DFT results

Formula	Symmetry	Theory	Theoretical band-gap energy [eV]
Mn2NiAl3	#123	HSE06 hybrid DFT	0.00